Computed values

tetragonal Al4 Au1 Fe3 (space group P4/mmm) was studied in r²SCAN + spin-orbit coupling, where its m<sub>orb</sub>(Au) for M ∥ c equals -0.009 μB.
Within r²SCAN+rVV10, EuBrCl2 (space group Pm) is found to have an average QTAIM charge of Eu of 1.93 e, an average QTAIM charge of Br of -0.56 e and an average QTAIM charge of Cl of -0.69 e.
Within r²SCAN+rVV10, LiAg2IrF8 (space group P2/m) is found to have a V<sub>zz</sub>(Ir) of -30.5 ×10²¹ V/m², an Ir-site field-gradient asymmetry parameter of 0.19, an Ir quadrupolar coupling magnitude of 601 MHz and a max. NQR freq. (Ir) of 302 MHz.
Within r²SCAN with HSE06 band edges, manganese replacing tungsten in monoclinic Ba2 O6 Sr1 W1 (space group C2/m) is found to have a (+/0) charge transition level above the VBM of 1.07 eV, a (+/0) charge transition level below the CBM of 3.23 eV, a (0/−) charge transition level above the VBM of 1.23 eV, a (0/−) charge transition level below the CBM of 3.07 eV, a (−/2−) charge transition level above the VBM of 1.54 eV and a (−/2−) charge transition level below the CBM of 2.76 eV.